Simulation summary

C1 Ce1 Mo2 Si2 [No. 123], neutral vacancy on the cerium sublattice, cell size N_atoms = 24
functional: HSE06
near-Fermi-level density of states (DOS, window half-width ≈ 0.4 eV): 0.412 states/eV per atom